Computed values

monoclinic SrYAuSe₃ in No. 11, (010) face, slab thickness = 6.1 Å / GAM / conduction band minimum below the vacuum level 3.4 eV